Simulation summary

Q: What does RPBE//r2SCAN+rVV10 give for the reaction Cl* + H* → HCl(g) (recombinative desorption) with one atom from each of two neighbouring top atoms that aren't dimerised (SiH-Cl and SiH-H) on otherwise H-covered 2×1 Si(001) under an in-plane strain of +3.0% (2.51 nm² supercell) (remark: not checked against measurements)?
A: The reaction energy (to the separated products) is 0.52 eV, the reaction energy (to the adsorbed products, before desorption) is 0.60 eV and the desorption energy of the gaseous product is -0.08 eV.

Q: What does rev-vdW-DF2 give for the reaction Ru(Cp)* → Ru* + (Cp)* on Ru/Si-terminated CsCl-type RuSi(110) (remark: this method puts whole depositions too far uphill)?
A: The reaction energy (each species adsorbed separately) is 1.60 eV.

Q: What does rev-vdW-DF2//r2SCAN+rVV10 give for the reaction [C4H9S]* + HfCp(OMe)3 → OMe* + [C4H9S]Hf(C5H5)(OMe)2 (HfCp(OMe)3 = (cyclopentadienyl)trimethoxohafnium) at a full inhibitor layer of butanethiol (bound by BuSH → C4H9S* + ½ H2; 5.7 per nm²), less one molecule per cell, on bare Ru(0001) (1.57 nm² cell) (remark: not checked against measurements; the separated products may be too high)?
A: The reaction energy (from the separated reactants to the separated products) is 2.10 eV.

Q: What does HSE06-D3(BJ)//r2SCAN+rVV10 give for the reaction O-H* + Ge2H6 → O-GeH3* + GeH4 on a-Si2N2O (NH2: 1.7 nm⁻², OH: 3.4 nm⁻², NH: 3.4 nm⁻²) (surface cell area 1.18 nm²) (remark: not checked against measurements; its edge-sharing tetrahedra may be unusually reactive; one patch of a glass that a learned potential made; the slab has a lower form)?
A: The reaction energy (from the separated reactants to the adsorbed products) is -0.38 eV, the reaction energy (from the separated reactants to the separated products) is -0.04 eV and the desorption energy of the gaseous product is 0.34 eV.

Task: estimate the r2SCAN+rVV10 result for the reaction Ge2H5* → GeH2* + GeH3* (decomposition of an adsorbed fragment; the group's GeH3 moves to a surface Ge atom that is three or more bonds from its site, and its Ge atom bonds to a surface Ge atom that is bonded to its site) at the two atoms of one dimer (Ge-Ge2H5 and Ge-H) on otherwise clean Si(001)-2×1, with its top layer of Ge (2.36 nm² cell) (remark: not checked against measurements).
Answer: reaction energy (to the product, at the best site found) -0.46 eV

Q: What does RPBE//rev-vdW-DF2 give for Co(NO)_ads → Co_ads + NO_ads on cobalt (0001) (remark: this method puts whole depositions too far uphill; a ligand is bound by another atom than usual)?
A: The reaction energy (each species adsorbed separately) is -0.22 eV.

Task: estimate the rev-vdW-DF2//r2SCAN+rVV10 result for the reaction [C5H7O2]* + MoCl5 → Cl* + [C5H7O2]MoCl4* at a full inhibitor layer of acetylacetone (enol) (bound by Hacac → C5H7O2* + ½ H2; 3.4 per nm²) on clean TiN(100) (surface cell area 1.78 nm²) (remark: not checked against measurements; other bonds change too).
Answer: reaction energy (from the separated reactants to the adsorbed products) -0.98 eV

Task: estimate the optB88-vdW//rev-vdW-DF2 result for the reaction HiPr-amd* → iPr-amd* + H* on Cu(111) (HiPr-amd: N,N'-diisopropylacetamidine, iPr-amd: N,N'-diisopropylacetamidinate) (remark: not checked against measurements).
Answer: reaction energy (each species adsorbed separately) 0.23 eV